Calculated properties

Compound  Symmetry  Functional  Result
tetragonal Ag2LaAs2  I4/mmm  r2SCAN meta-GGA  (ρλ)_max (worst transport axis) 28.6 ×10⁻¹⁶ Ω m²
Sr3Ga2Al  P21/c  r2SCAN meta-GGA  (ρλ)_max (worst transport axis) 61.8 ×10⁻¹⁶ Ω m²
orthorhombic Sn2La5Si  Pbam  r2SCAN meta-GGA  (ρλ)_max (worst transport axis) 106 ×10⁻¹⁶ Ω m²; spin polarisation of the current 21 %
Ta5Nb4Ir  P4/mmm  r2SCAN meta-GGA  (ρλ)_max (worst transport axis) 14.1 ×10⁻¹⁶ Ω m²
orthorhombic InCdAuCa  Cmc21  r2SCAN meta-GGA  (ρλ)_max (worst transport axis) 23.8 ×10⁻¹⁶ Ω m²
tetragonal Pt9Mn2Ta  P4/mmm  r2SCAN meta-GGA  (ρλ)_max (worst transport axis) 16.7 ×10⁻¹⁶ Ω m²; spin polarisation of the current 6 %
orthorhombic Zr2SrSe4  Cmcm  r2SCAN+rVV10  (ρλ)_max (worst transport axis) 100 ×10⁻¹⁶ Ω m²
orthorhombic In3Au10Ca4  Cmce  r2SCAN meta-GGA  (ρλ)_max (worst transport axis) 30.7 ×10⁻¹⁶ Ω m²
rhombohedral BiAuPd4Mg2  R-3m  r2SCAN meta-GGA  (ρλ)_max (worst transport axis) 21.3 ×10⁻¹⁶ Ω m²
orthorhombic PaNi2TeO8  Cmmm  r2SCAN+U  (ρλ)_max (worst transport axis) 96.3 ×10⁻¹⁶ Ω m²; spin polarisation of the current 97 %
monoclinic Sc6Ge2BiTe3  C2/m  r2SCAN meta-GGA  (ρλ)_max (worst transport axis) 44.8 ×10⁻¹⁶ Ω m²
rhombohedral Zr3Mn3S8  R-3m  r2SCAN meta-GGA  (ρλ)_max (worst transport axis) 84.2 ×10⁻¹⁶ Ω m²; spin polarisation of the current -16 %
Fe4ZnGaC2  P-6m2  r2SCAN meta-GGA  (ρλ)_max (worst transport axis) 450 ×10⁻¹⁶ Ω m²
tetragonal Al4Fe5W  P4/mmm  r2SCAN meta-GGA  (ρλ)_max (worst transport axis) 66.1 ×10⁻¹⁶ Ω m²
orthorhombic AlAg2Sc2  Cmmm  r2SCAN meta-GGA  (ρλ)_max (worst transport axis) 21.5 ×10⁻¹⁶ Ω m²; spin polarisation of the current -2 %
orthorhombic Zn8Au2Pd  Imm2  r2SCAN meta-GGA  (ρλ)_max (worst transport axis) 16.4 ×10⁻¹⁶ Ω m²